DFT results

| formula | space group | method | energy relative to the Cmmm order [meV/atom] |
|---|---|---|---|
| MgZnO2 | C2/m | PBE+D3(BJ) | -1.547 |